DFT results

CCSD(T)//ωB97X-D3(BJ) run on dissociative electron attachment to gas-phase InOF yielding F⁻ and InO (remark: not checked against measurements) finished: 0 K thermochemical limit for the reaction = 0.77 eV
CCSD(T)//ωB97X-D3(BJ) run on the gas-phase ion-pair formation e⁻ + Pt(CO)2(OH2) → Pt(CO)(OH2)⁻ + CO⁺ + e⁻ (remark: not checked against measurements) finished: 0 K thermochemical limit for the reaction = 14.21 eV
B2GP-PLYP-D3(BJ)//ωB97X-D3(BJ) run on gas-phase dissociative ionization e⁻ + Li(MeCp) → Li + MeCp⁺ + 2 e⁻ (remark: not checked against measurements; a ground state's spin is unsure) finished: 0 K thermochemical limit for the reaction = 11.37 eV
ωB97M-V//ωB97X-D3(BJ) run on appearance of Br⁺ from gaseous LaBr3 under electron impact (co-products: LaBr2 + 2 e⁻) (remark: not checked against measurements) finished: 0 K thermochemical limit for the reaction = 16.40 eV
r2SCAN-D4//ωB97X-D3(BJ) run on the gas-phase dissociative ionization e⁻ + Ru(OMe)2 → Ru(OMe) + OCH3⁺ (rearranged) + 2 e⁻ (remark: not checked against measurements) finished: 0 K thermochemical limit for the reaction = 10.92 eV
r2SCAN-D4//ωB97X-D3(BJ) run on the gas-phase dissociative ionization e⁻ + Si2H5Cl → SiH2Cl⁺ + SiH3 + 2 e⁻, parent molecule: chlorodisilane (remark: not checked against measurements) finished: 0 K thermochemical limit for the reaction = 11.04 eV
ωB97M-V//ωB97X-D3(BJ) run on gas-phase fragmentation of TiCl3(NSi2H6) into separated NSi2H6⁺ (isomerized) and TiCl3⁻ ions by inelastic electron scattering (remark: not checked against measurements; far from the other functionals) finished: 0 K thermochemical limit for the reaction = 7.11 eV
r2SCAN-D4//ωB97X-D3(BJ) run on gas-phase dissociative electron attachment e⁻ + SiH2(iPr) → SiH(iPr) + H⁻ (remark: not checked against measurements) finished: 0 K thermochemical limit for the reaction = 2.38 eV
PBE0-D3(BJ)//ωB97X-D3(BJ) run on the gas-phase dissociative electron attachment e⁻ + Se(SiH3) → Se⁻ + SiH3 (remark: not checked against measurements) finished: 0 K thermochemical limit for the reaction = 1.18 eV
CCSD(T)//ωB97X-D3(BJ) run on dissociative electron attachment to gas-phase RuCl2(CO)2 yielding Cl⁻ and RuCl(CO)2 (remark: not checked against measurements) finished: 0 K thermochemical limit for the reaction = -0.70 eV
ωB97M-V//ωB97X-D3(BJ) run on gas-phase dissociative electron attachment e⁻ + ZnMe(NEt2) → ZnMe⁻ + NEt2 (remark: not checked against measurements) finished: 0 K thermochemical limit for the reaction = 2.25 eV
PBE0-D3(BJ)//ωB97X-D3(BJ) run on dissociative electron attachment to gas-phase SbF2Br yielding F⁻ and SbFBr (remark: not checked against measurements) finished: 0 K thermochemical limit for the reaction = 1.38 eV
B2GP-PLYP-D3(BJ)//ωB97X-D3(BJ) run on dissociative electron attachment to gas-phase SbCl3(NH3) yielding Cl⁻ and SbCl2(NH3) (remark: not checked against measurements) finished: 0 K thermochemical limit for the reaction = -0.09 eV
r2SCAN-D4//ωB97X-D3(BJ) run on F-loss channel forming IF4⁻ in DEA to gaseous IF5 (remark: not checked against measurements) finished: 0 K thermochemical limit for the reaction = -0.76 eV
B2GP-PLYP-D3(BJ)//ωB97X-D3(BJ) run on gas-phase ion-pair formation e⁻ + GaMe2(OH) → GaMe(OH)⁺ + CH3⁻ + e⁻ (remark: not checked against measurements) finished: 0 K thermochemical limit for the reaction = 9.86 eV
PBE0-D3(BJ)//ωB97X-D3(BJ) run on gas-phase dissociative ionization e⁻ + MoMe3 → MoMe2⁺ + CH3 + 2 e⁻ (remark: not checked against measurements) finished: 0 K thermochemical limit for the reaction = 9.85 eV
B2GP-PLYP-D3(BJ)//ωB97X-D3(BJ) run on gas-phase dissociative ionization e⁻ + AlMe2(iBu) → AlMe2⁺ + iBu + 2 e⁻ (remark: not checked against measurements) finished: 0 K thermochemical limit for the reaction = 9.40 eV
PBE0-D3(BJ)//ωB97X-D3(BJ) run on the gas-phase dissociative ionization e⁻ + CuCp(CNMe) → CuCp + CNMe⁺ + 2 e⁻, CNMe: methyl isocyanide (remark: not checked against measurements) finished: 0 K thermochemical limit for the reaction = 13.45 eV
CCSD(T)//ωB97X-D3(BJ) run on the gas-phase ion-pair formation e⁻ + BMe2(iPr) → BMe(iPr)⁺ + CH3⁻ + e⁻ (remark: not checked against measurements) finished: 0 K thermochemical limit for the reaction = 10.25 eV
r2SCAN-D4//ωB97X-D3(BJ) run on the gas-phase dissociative ionization e⁻ + ClCO → CCl + O⁺ + 2 e⁻ (remark: not checked against measurements) finished: 0 K thermochemical limit for the reaction = 21.09 eV
PBE0-D3(BJ)//ωB97X-D3(BJ) run on gas-phase ion-pair formation e⁻ + Si(iBu)F3 → Si(iBu)F2⁺ + F⁻ + e⁻ (remark: not checked against measurements) finished: 0 K thermochemical limit for the reaction = 10.60 eV
ωB97M-V//ωB97X-D3(BJ) run on gas-phase dissociative ionization e⁻ + tBuCOOH → CH3C(CH2)(CH3)C(O)OH + H⁺ + 2 e⁻, parent molecule: pivalic acid finished: 0 K thermochemical limit for the reaction = 17.80 eV
B2GP-PLYP-D3(BJ)//ωB97X-D3(BJ) run on the gas-phase dissociative ionization e⁻ + SiH3(NHtBu) → SiH2(NHtBu)⁺ + H + 2 e⁻ (remark: not checked against measurements) finished: 0 K thermochemical limit for the reaction = 9.86 eV
B2GP-PLYP-D3(BJ)//ωB97X-D3(BJ) run on gas-phase electron-impact dissociative ionization Cu(OAc) + e⁻ → OAc⁺ (rearranged) + Cu + 2e⁻ (remark: not checked against measurements) finished: 0 K thermochemical limit for the reaction = 11.03 eV